formula	symmetry	method	result	experiment
K2Cu2Te5	Cmcm	DFT (r2SCAN)	density 5.20 g/cm^3; formation energy ΔE_cp relative to the most competing phases 14 meV atom⁻¹; cohesion energy 2.83 eV per atom; DOS at the Fermi level 0.06 per eV per atom	-
Na2Ta4O11	R-3c, #167	DFT (r2SCAN)	density 7.69 g/cm^3; formation energy ΔE_cp relative to the most competing phases -7 meV atom⁻¹; cohesion energy 6.83 eV per atom	density 7.706 g/cm³ (natrotantite, calculated from X-ray cell)
RuMo2Te4	P1	r²SCAN+rVV10	density 7.53 g/cm^3; formation energy ΔE_cp relative to the most competing phases 34 meV atom⁻¹; cohesion energy 4.39 eV per atom	-
Ca3Ni8In4	P63mc, #186	r²SCAN+rVV10	density 6.87 g/cm^3; formation energy ΔE_cp relative to the most competing phases 10 meV atom⁻¹; cohesion energy 4.03 eV per atom; DOS at the Fermi level 0.64 per eV per atom	-
RbBiSiS4	P21/c, #14	DFT (r2SCAN)	density 3.92 g/cm^3; formation energy ΔE_cp relative to the most competing phases -24 meV atom⁻¹; cohesion energy 3.72 eV per atom	RbBiSiS4 (monoclinic): density 4.015 g/cm³ (153 K, X-ray density)
scandium monotelluride (ScTe)	P63/mmc, #194	DFT (r2SCAN)	density 5.64 g/cm^3; formation energy ΔE_cp relative to the most competing phases 19 meV atom⁻¹; cohesion energy 4.47 eV per atom; DOS at the Fermi level 0.59 per eV per atom	ScTe (hexagonal, P63/mmc): density 5.65 g/cm³ (298 K)
Pd7Al3	C2/m, #12	DFT (r2SCAN)	density 9.51 g/cm^3; formation energy ΔE_cp relative to the most competing phases 1 meV atom⁻¹; cohesion energy 4.71 eV per atom; DOS at the Fermi level 0.29 per eV per atom	-
CaHf3N4	P63/mmc, #194	DFT (PBEsol)	density 10.90 g/cm^3; formation energy ΔE_cp relative to the most competing phases 18 meV atom⁻¹; DOS at the Fermi level 0.19 per eV per atom	-
GdIn3	Pm-3m, #221	DFT (r2SCAN)	density 8.38 g/cm^3; formation energy ΔE_cp relative to the most competing phases -108 meV atom⁻¹; cohesion energy 3.33 eV per atom; DOS at the Fermi level 0.46 per eV per atom	-
NaGaTe2	I-42d, #122	r²SCAN+rVV10	density 4.39 g/cm^3; formation energy ΔE_cp relative to the most competing phases 19 meV atom⁻¹; cohesion energy 2.98 eV per atom	-
Ba3CuGa2	C2/c	DFT (r2SCAN)	density 5.11 g/cm^3; formation energy ΔE_cp relative to the most competing phases 27 meV atom⁻¹; cohesion energy 2.93 eV per atom; DOS at the Fermi level 0.70 per eV per atom	-
BaSe3	P-421m	DFT (r2SCAN)	density 5.36 g/cm^3; formation energy ΔE_cp relative to the most competing phases -20 meV atom⁻¹; cohesion energy 3.65 eV per atom	density 5.52 g/cm³ (BaS3 type, X-ray powder diffraction)